{"compound": "potassium sodium vanadium chloride (K3Na3VCl8)", "space_group": "No. 166", "method": "r2SCAN+U+rVV10", "field gradient Vzz (K) [×10²¹ V/m²]": -1.92, "field gradient's asymmetry (K)": 0.25, "quadrupole coupling size (K) [MHz]": 2.81, "highest NQR line (K) [MHz]": 1.42, "field gradient Vzz (Na) [×10²¹ V/m²]": 0.40, "field gradient's asymmetry (Na)": 0.27}
{"compound": "Al2Ir2CoMnZr2", "space_group": "No. 115", "method": "r²SCAN", "mean Bader basin volume (Zr) [Å³]": 12.5, "mean Bader basin volume (Mn) [Å³]": 14.1, "mean Bader basin volume (Co) [Å³]": 14.8, "mean Bader basin volume (Ir) [Å³]": 27.4, "mean Bader basin volume (Al) [Å³]": 8.0}
{"compound": "Rh4AgGa5 intermetallic", "space_group": "No. 123", "method": "r²SCAN", "field gradient Vzz (Ag) [×10²¹ V/m²]": 4.04, "field gradient's asymmetry (Ag)": 0.00}
{"compound": "PaP2S6", "space_group": "P42/m", "method": "r2SCAN+rVV10", "electron mass (in the ab plane) [m_e]": 3.1}
{"compound": "CrCsP2TeS6", "space_group": "No. 5", "method": "r2SCAN+rVV10", "hole mass (along a) [m_e]": 1.1, "hole mass (along b) [m_e]": 2.0, "hole mass (normal to the ab plane) [m_e]": 9.1}
{"compound": "ScRhCuZn", "space_group": "I-4m2", "method": "r²SCAN", "interband ε2 (0.5 eV)": 23, "interband ε2 (0.75 eV)": 34, "interband ε2 (1 eV)": 37, "interband ε2 (1.25 eV)": 23, "interband ε2 (1.5 eV)": 19, "interband ε2 (2 eV)": 17}
{"compound": "Ta2Ni9Cu intermetallic", "space_group": "No. 123", "method": "r²SCAN", "states at the Fermi level per eV per atom of its element (Ta 5d)": 0.18, "states at the Fermi level per eV per atom of its element (Ni 3d)": 0.45, "states at the Fermi level per eV per atom of its element (Cu 3d)": 0.29}
{"compound": "barium palladium aluminum phosphide (Ba2Pd6AlP)", "space_group": "No. 166", "method": "r²SCAN", "interband ε2 (0.5 eV)": 28, "interband ε2 (0.75 eV)": 35, "interband ε2 (1 eV)": 33, "interband ε2 (1.25 eV)": 28, "interband ε2 (1.5 eV)": 20, "interband ε2 (2 eV)": 16}